Task: estimate the r²SCAN result for rhombohedral MgZr₂C (space group R3m, #160).
Answer: ΔEf -0.53 eV atom⁻¹

Task: estimate the r2SCAN with spin–orbit coupling result for monoclinic Ru₂O₅ (space group C2/m, #12).
Answer: magnetocrystalline anisotropy constant 2.56 MJ/m³ and MCA energy 0.70 meV per magnetic atom

Q: What does r2SCAN with spin–orbit coupling give for tetragonal CrMnCo₂ (space group P4/mmm, #123)?
A: The μ_orb of Mn (spins ∥ c) is 0.009 Bohr magnetons and the m_orb(Mn) for M ∥ a is 0.014 Bohr magnetons.

Task: estimate the r²SCAN result for Zr10Ir3Pt3 (space group P-62m).
Answer: Vzz at the Ir nucleus 2.07 ×10²¹ V/m², asymmetry parameter η of the Ir EFG tensor 0.19, Ir quadrupolar coupling constant CQ (absolute value) 40.9 MHz, frequency of the uppermost Ir NQR line 20.6 MHz, Vzz at the Pt nucleus 4.37 ×10²¹ V/m² and asymmetry parameter η of the Pt EFG tensor 0.02